Calculated properties

crystal  symmetry  method  remark  result
francium ruthenium oxide Fr₄RuO₄  I4/m, No. 87  r2SCAN+rVV10 shifted to the HSE06 gap  -  computed absorption threshold measured from the band-gap energy 0.68 eV; threshold energy for direct absorption of 10 per micrometer 3.10 eV; direct-transition absorption coefficient α(589 nm) 0.052 per μm; ideal solar cell efficiency for a 0.5 μm thick absorber with direct absorption only 5.2 %
lithium magnesium mercury fluoride LiMg₂HgF₈  Cmmm, No. 65  r2SCAN shifted to the HSE06 gap  -  computed absorption threshold measured from the band-gap energy 0.07 eV; threshold energy for direct absorption of 10 per micrometer 2.12 eV; ideal solar cell efficiency for a 0.5 μm thick absorber with direct absorption only 24.0 %
palladium gold fluoride Pd₂AuF₁₁  Ibam, No. 72  r2SCAN+rVV10 shifted to the HSE06 gap  -  computed absorption threshold measured from the band-gap energy 0.02 eV; threshold energy for direct absorption of 10 per micrometer 2.67 eV; direct-transition absorption coefficient α(589 nm) 0.00 per μm; ideal solar cell efficiency for a 0.5 μm thick absorber with direct absorption only 11.5 %
cesium thallium tin chloride CsTlSnCl₄  I4mm, No. 107  r2SCAN+rVV10 shifted to the HSE06 gap  -  computed absorption threshold measured from the band-gap energy 0.00 eV; threshold energy for direct absorption of 10 per micrometer 2.33 eV; direct-transition absorption coefficient α(589 nm) 0.00 per μm; ideal solar cell efficiency for a 0.5 μm thick absorber with direct absorption only 18.0 %
cesium barium protactinium selenide Cs₂BaPaSe₄  P2/m, No. 10  r2SCAN+rVV10 shifted to the HSE06 gap  -  computed absorption threshold measured from the band-gap energy 0.26 eV; threshold energy for direct absorption of 10 per micrometer 4.24 eV; direct-transition absorption coefficient α(589 nm) 0.00 per μm; ideal solar cell efficiency for a 0.5 μm thick absorber with direct absorption only 8.2 %
MnTiSb₂O₈  Cmmm, No. 65  r2SCAN+U shifted to the HSE06 gap  -  computed absorption threshold measured from the band-gap energy 0.41 eV; threshold energy for direct absorption of 10 per micrometer 3.78 eV; direct-transition absorption coefficient α(589 nm) 1.3 per μm; ideal solar cell efficiency for a 0.5 μm thick absorber with direct absorption only 16.9 %
Rb4Sm3PuS8  R-3m  r2SCAN+rVV10 shifted to the HSE06 gap  4f levels left out  computed absorption threshold measured from the band-gap energy 0.30 eV; threshold energy for direct absorption of 10 per micrometer 4.40 eV; direct-transition absorption coefficient α(589 nm) 0.00 per μm; ideal solar cell efficiency for a 0.5 μm thick absorber with direct absorption only 8.7 %
CsCuTeBr6  C2  r2SCAN+rVV10 shifted to the HSE06 gap  -  computed absorption threshold measured from the band-gap energy 0.05 eV; threshold energy for direct absorption of 10 per micrometer 2.33 eV; direct-transition absorption coefficient α(589 nm) 0.00 per μm; ideal solar cell efficiency for a 0.5 μm thick absorber with direct absorption only 16.8 %
actinium magnesium silver phosphide AcMgAgP₂  P3m1, No. 156  r2SCAN shifted to the HSE06 gap  -  computed absorption threshold measured from the band-gap energy 0.63 eV; threshold energy for direct absorption of 10 per micrometer 2.24 eV; direct-transition absorption coefficient α(589 nm) 4.5 per μm; ideal solar cell efficiency for a 0.5 μm thick absorber with direct absorption only 14.0 %
actinium iridium fluoride AcIrF₇  P2₁, No. 4  r2SCAN shifted to the HSE06 gap  -  computed absorption threshold measured from the band-gap energy 0.02 eV; threshold energy for direct absorption of 10 per micrometer 2.28 eV; direct-transition absorption coefficient α(589 nm) 0.00 per μm; ideal solar cell efficiency for a 0.5 μm thick absorber with direct absorption only 5.4 %
potassium sodium fluoride K₂Na₂F₅  C2/m, No. 12  r2SCAN shifted to the HSE06 gap  -  computed absorption threshold measured from the band-gap energy 0.01 eV; threshold energy for direct absorption of 10 per micrometer 2.67 eV; direct-transition absorption coefficient α(589 nm) 0.00 per μm; ideal solar cell efficiency for a 0.5 μm thick absorber with direct absorption only 9.6 %
potassium cobalt manganese chloride KCoMnCl₆  P1, No. 1  r2SCAN+U+rVV10 shifted to the HSE06 gap  -  computed absorption threshold measured from the band-gap energy 0.35 eV; threshold energy for direct absorption of 10 per micrometer 2.18 eV; direct-transition absorption coefficient α(589 nm) 0.090 per μm; ideal solar cell efficiency for a 0.5 μm thick absorber with direct absorption only 19.2 %
thallium lanthanum promethium sulfide Tl₃La₂PmS₆  C2/m, No. 12  r2SCAN+rVV10 shifted to the HSE06 gap  4f levels left out  computed absorption threshold measured from the band-gap energy 0.83 eV; threshold energy for direct absorption of 10 per micrometer 3.91 eV; direct-transition absorption coefficient α(589 nm) 0.00 per μm; ideal solar cell efficiency for a 0.5 μm thick absorber with direct absorption only 1.8 %
potassium manganese plutonium selenide KMnPuSe₃  Cmcm, No. 63  r2SCAN+rVV10 shifted to the HSE06 gap  -  computed absorption threshold measured from the band-gap energy 0.04 eV; threshold energy for direct absorption of 10 per micrometer 3.28 eV; direct-transition absorption coefficient α(589 nm) 0.00 per μm; ideal solar cell efficiency for a 0.5 μm thick absorber with direct absorption only 9.4 %
thallium mercury aluminum chloride TlHg₂AlCl₄  P1, No. 1  r2SCAN+rVV10 shifted to the HSE06 gap  -  computed absorption threshold measured from the band-gap energy 0.40 eV; threshold energy for direct absorption of 10 per micrometer 2.61 eV; direct-transition absorption coefficient α(589 nm) 0.00 per μm; ideal solar cell efficiency for a 0.5 μm thick absorber with direct absorption only 10.4 %
β-BiI  C2/m  r2SCAN+rVV10 shifted to the HSE06 gap  -  computed absorption threshold measured from the band-gap energy 0.05 eV; threshold energy for direct absorption of 10 per micrometer 2.06 eV; direct-transition absorption coefficient α(589 nm) 11 per μm; ideal solar cell efficiency for a 0.5 μm thick absorber with direct absorption only 29.0 %
Li2BaGeSe3S  Cm  r2SCAN+rVV10 shifted to the HSE06 gap  -  computed absorption threshold measured from the band-gap energy 1.09 eV; threshold energy for direct absorption of 10 per micrometer 3.96 eV; direct-transition absorption coefficient α(589 nm) 0.00 per μm; ideal solar cell efficiency for a 0.5 μm thick absorber with direct absorption only 1.7 %
barium yttrium copper selenide BaYCuSe₃  Cmcm, No. 63  r2SCAN+rVV10 shifted to the HSE06 gap  -  computed absorption threshold measured from the band-gap energy 0.72 eV; threshold energy for direct absorption of 10 per micrometer 3.56 eV; direct-transition absorption coefficient α(589 nm) 0.00 per μm; ideal solar cell efficiency for a 0.5 μm thick absorber with direct absorption only 9.1 %
rubidium neptunium sulfide Rb₅NpS₆  C2/m, No. 12  r2SCAN+rVV10 shifted to the HSE06 gap  -  computed absorption threshold measured from the band-gap energy 0.47 eV; threshold energy for direct absorption of 10 per micrometer 2.34 eV; direct-transition absorption coefficient α(589 nm) 0.11 per μm; ideal solar cell efficiency for a 0.5 μm thick absorber with direct absorption only 14.3 %
lanthanum arsenide LaAs₂  P2₁/c, No. 14  r2SCAN+rVV10 shifted to the HSE06 gap  -  computed absorption threshold measured from the band-gap energy 0.84 eV; threshold energy for direct absorption of 10 per micrometer 1.52 eV; direct-transition absorption coefficient α(589 nm) 25 per μm; ideal solar cell efficiency for a 0.5 μm thick absorber with direct absorption only 5.1 %
Rb₄SiTe₄  P4₂/nmc, No. 137  r2SCAN+rVV10 shifted to the HSE06 gap  -  computed absorption threshold measured from the band-gap energy 0.26 eV; threshold energy for direct absorption of 10 per micrometer 3.27 eV; direct-transition absorption coefficient α(589 nm) 0.00 per μm; ideal solar cell efficiency for a 0.5 μm thick absorber with direct absorption only 7.9 %
C₁₀H₈FeN₄O₂  P1̄, No. 2  r2SCAN+rVV10 shifted to the HSE06 gap  -  computed absorption threshold measured from the band-gap energy 0.05 eV; threshold energy for direct absorption of 10 per micrometer 3.29 eV; direct-transition absorption coefficient α(589 nm) 0.00 per μm; ideal solar cell efficiency for a 0.5 μm thick absorber with direct absorption only 7.9 %
cesium neptunium tin selenide Cs₂Np₂SnSe₆  C2/m, No. 12  r2SCAN+rVV10 shifted to the HSE06 gap  -  computed absorption threshold measured from the band-gap energy 0.07 eV; threshold energy for direct absorption of 10 per micrometer 1.47 eV; direct-transition absorption coefficient α(589 nm) 0.072 per μm; ideal solar cell efficiency for a 0.5 μm thick absorber with direct absorption only 24.0 %
barium copper antimonide BaCuSb  I4₁md, No. 109  r2SCAN+rVV10 shifted to the HSE06 gap  -  computed absorption threshold measured from the band-gap energy 0.19 eV; threshold energy for direct absorption of 10 per micrometer 1.66 eV; direct-transition absorption coefficient α(589 nm) 36 per μm; ideal solar cell efficiency for a 0.5 μm thick absorber with direct absorption only 21.8 %